Formula & Symmetry & System & Functional & Remark & Result \\
\hline
hexagonal LaTiZr₆ & P-6m2, No. 187 & - & MACE-MPA-0 (machine-learned potential) & without LO-TO splitting & ω_max(Γ) 104 cm^-1 \\
RbKAg2Te2 & P-3m1 & - & PET-MAD-S 1.6 (machine-learned potential) & - & minimum optical phonon frequency ω_min at the Γ point (imaginary modes negative) 38.91 cm^-1 \\
orthorhombic SiTe & Cmc2₁, No. 36 & +0.75% uniaxial strain along [001] & GLLB-SC & - & theoretical direct band gap 1.175 eV \\
trigonal As₂CCo₆ & P-31m, No. 162 & at 10 GPa & DFT (PBEsol) & - & density of electronic states g(E) within roughly 0.2 eV on either side of the Fermi level 0.987 states/eV per atom; spin polarization P close to the Fermi level -17.42 %; max. atomic spin moment m_s 0.601 μ_B \\